[a mean-field microkinetic model on rev-vdW-DF2 (worse than guessing on published processes)] Ir(C2H4)2(acac)/NH3 thermal ALD of Ir on Ir(111) with an additional H2 pulse at the end of each cycle, doses: 10 Pa for 2 s then 100 Pa for 10 s then 100 Pa for 10 s, with 5 s purges, acac: acetylacetonate (remark: this model missed its lab check; the model has no sink for the precursor's carbon, so any that stays limits growth; self-limited growth): net number of Ir atoms deposited per unit area per cycle at 400 °C = 1.8 atoms/nm²